Simulation summary

## Mg in place of one Rh atom in the top plane of the stepped Rh(211) surface
rev-vdW-DF2 results
height h of Mg above the top atoms of the bare surface: 0.25 Å
Mg off-centering distance: 0.26 Å
distance from the magnesium atom to its nearest rhodium neighbor: 2.76 Å
Bader charge of the magnesium atom: 1.37 e
max. host atom displacement: 0.08 Å